DFT results

With r2SCAN+rVV10, we obtain for NaPuSnCl6 (P-31c) an on-site magnetic moment m_Pu of 4.71 Bohr magnetons.

With r2SCAN+U, we obtain for Ca₂WMoO₆ (P2₁/c) a B/G of 2.27, a compressional wave velocity of 6.67 km/s, a sound velocity vT (shear mode) of 3.51 km/s, an average speed of sound of 3.93 km/s, a Debye temperature of 509 K and a minimum lattice thermal conductivity of 1.4 W m-1 K-1.

Calculations on TlPuSn₂I₈ (P2/m) with r2SCAN+U yield a zz component of the Tl electric-field-gradient tensor in its principal axis system of 5.08 ×10²¹ V/m², a thallium electric field gradient (EFG) asymmetry parameter of 0.77, a zz component of the Sn electric-field-gradient tensor in its principal axis system of -3.08 ×10²¹ V/m² and a tin electric field gradient (EFG) asymmetry parameter of 0.50.

With r²SCAN, we obtain for ordered Cu₃Sn₀.₅Si₀.₅ (Pmm2) a real part of the dielectric function at 633 nm of 4.2 and an Im(ε) at 633 nm of 12.

With r²SCAN, we obtain for HfNiRuGa (F4̄3m) a reflectivity at 450 nm of 47 %, a reflectivity at 550 nm of 44 %, a reflectivity at 633 nm of 46 % and a reflectivity at 650 nm of 46 %.

With r2SCAN+U, we obtain for AcNp₂F₁₁ (Ibam) an Ac 6d orbital occupancy per atom of 0.8, a mean energy of the filled actinium 6d states measured from the valence band edge of -4.04 eV, an Ac 5f orbital occupancy per atom of 0.3, a mean energy of the filled actinium 5f states measured from the valence band edge of -3.44 eV, a Np 6d orbital occupancy per atom of 1.1 and a mean energy of the filled neptunium 6d states measured from the valence band edge of -4.29 eV.

With r2SCAN+rVV10, we obtain for Tl₂InGaI₄ (P2/m) an E(VB) − E(VB−1) of 0.51 eV.

Calculations on RbCuCdO₂ (P2/c) with r²SCAN yield a magnitude of the O quadrupole coupling constant of 1.26 MHz and a highest O NQR frequency of 0.334 MHz.

With r²SCAN, we obtain for GdIrSi3 (I4mm) a zz component of the Gd electric-field-gradient tensor in its principal axis system of 4.20 ×10²¹ V/m², a gadolinium electric field gradient (EFG) asymmetry parameter of 0.00, a magnitude of the Gd quadrupole coupling constant of 129 MHz and a highest Gd NQR frequency of 64.5 MHz.

With r²SCAN, we obtain for Ce3CuSnS7 (P63) a convex hull distance ΔE_hull of 0.0 meV/atom, a cohesive energy of the solid of 5.03 eV atom⁻¹, a density of 4.95 g/cc and an E_form (SOC) of -1.715 eV atom⁻¹. When it is measured, the density is 5.059 g/cm³ (hexagonal, calculated from X-ray cell).

With r2SCAN+rVV10, we obtain for CaRh₄Bi₁₂ (Im3̄) a ΔEf of -0.27 eV atom⁻¹.

With r2SCAN+U, we obtain for BaAcMnO₄ (I4mm) a zz component of the Ba electric-field-gradient tensor in its principal axis system of -2.32 ×10²¹ V/m², a barium electric field gradient (EFG) asymmetry parameter of 0.00, a magnitude of the Ba quadrupole coupling constant of 13.2 MHz, a highest Ba NQR frequency of 6.62 MHz, a zz component of the Mn electric-field-gradient tensor in its principal axis system of 0.62 ×10²¹ V/m² and a manganese electric field gradient (EFG) asymmetry parameter of 0.00.

With r2SCAN+U, we obtain for SrMnO3 (C2221) an average electron effective mass of 3.30 m_0.

With r²SCAN, we obtain for TlSrF₃ (R3c) a calculated direct band gap with SOC of 4.59 eV.

Calculations on Zr5ZnAs3 (P63/mcm) with r²SCAN yield a shortest Zr–Zn distance of 2.68 Å, a shortest Zr–As distance of 2.82 Å and a dNN(Zr–Zr) of 2.82 Å.

With r²SCAN, we obtain for Zn₃Al₂Cr₁₂Se₂₄ (I4̄m2) a mean energy of the filled selenium 4p states measured from the valence band edge of -2.90 eV.

With r²SCAN, we obtain for LiCuThS₃ (Cmcm) a ΔEf of -1.54 eV atom⁻¹.

Calculations on K₂LiTaSe₄ (Fddd) with r2SCAN+rVV10 yield a zz component of the Se electric-field-gradient tensor in its principal axis system of 2.66 ×10²¹ V/m² and a selenium electric field gradient (EFG) asymmetry parameter of 0.63.

Calculations on Mg(HSeO₃)₂·4H₂O (C2/c) with r2SCAN+rVV10 yield a shear modulus of elasticity of 10.9 GPa, a Young's modulus of 29.4 GPa, a negative ratio of transverse to axial strain of 0.35, a density of 2.48 g/cc, a bulk modulus under hydrostatic loading of 31.0 GPa and a universal anisotropy factor AU of 2.4.

With HSE06, we obtain for Li₂Co₃MnO₈ (C2/m) a largest absolute integrated magnetization in any Mn atomic sphere of 2.66 Bohr magnetons and a largest absolute integrated magnetization in any Co atomic sphere of 1.05 Bohr magnetons.

With r²SCAN, we obtain for K₂MnCr₂S₆ (C2/m) a zz component of the K electric-field-gradient tensor in its principal axis system of -3.07 ×10²¹ V/m², a potassium electric field gradient (EFG) asymmetry parameter of 0.06, a magnitude of the K quadrupole coupling constant of 4.47 MHz, a highest K NQR frequency of 2.24 MHz, a zz component of the Mn electric-field-gradient tensor in its principal axis system of 0.95 ×10²¹ V/m² and a manganese electric field gradient (EFG) asymmetry parameter of 0.39.

Calculations on HgH₂F₃ (P2₁/m) with r2SCAN+rVV10 yield a free-carrier plasma energy without interband screening of 2.57 eV, a minimum Drude plasma frequency over polarization directions of 0.07 eV, a lowest plasmon energy of 2.81 eV, an onset of interband transitions of 8.01 eV, a spectral width of the transmission window above the plasmon of 5.20 eV and a solar absorptivity of the opaque material of 66 %.

Calculations on CaPbHgO4 (P2/m) with r²SCAN yield an average electron effective mass of 0.25 m_0.

With r²SCAN, we obtain for HfTi₄Ni (P4/mmm) a Hf 5d orbital occupancy per atom of 3.3, a mean energy of the filled hafnium 5d states measured from the Fermi level of -1.53 eV, a Ti 3d orbital occupancy per atom of 2.9, a mean energy of the filled titanium 3d states measured from the Fermi level of -1.43 eV, a Ni 3d orbital occupancy per atom of 8.8 and a mean energy of the filled nickel 3d states measured from the Fermi level of -2.55 eV.

With r2SCAN+U, we obtain for Ca₆VO₈ (I4/mmm) a saturation magnetisation μ_0M_s of 0.056 T.

With r²SCAN, we obtain for tetragonal GeP an average net Bader charge per Ge atom of 0.62 e and an average net Bader charge per P atom of -0.62 e.

With r²SCAN, we obtain for Sr₂Ir₃ZnGe₄ (P4̄m2) a calculated band-gap energy (incl. SOC) of 0.00 eV.

Calculations on Ca3Pd7Zn2 (R-3m) with r²SCAN yield an imaginary part of the interband dielectric function at 3 eV of 9.5 and an imaginary part of the interband dielectric function at 5 eV of 4.7.

Calculations on Y₂Ag₂Sn₃ (Cmcm) with r²SCAN yield a shortest Ag–Sn distance of 2.75 Å, a shortest Y–Ag distance of 3.19 Å and a shortest Y–Sn distance of 3.23 Å.

Calculations on MgMn₄O₈ (P1̄) with r2SCAN+U yield a second-order elastic constant C45 of 16.5 GPa, a second-order elastic constant C46 of -7.4 GPa and a second-order elastic constant C56 of -2.9 GPa.

Calculations on Mg₇Ag₂Ga (P3m1) with r²SCAN (remark: metallic, and in good metals electrons carry most of the heat) yield a B/G of 2.48, a compressional wave velocity of 4.58 km/s, a sound velocity vT (shear mode) of 2.34 km/s, an average speed of sound of 2.63 km/s, a Debye temperature of 282 K and a minimum lattice thermal conductivity of 0.67 W m-1 K-1.

With r2SCAN+U, we obtain for Li₃Mn₂O₅ (P1̄) a ΔEf of -2.16 eV atom⁻¹.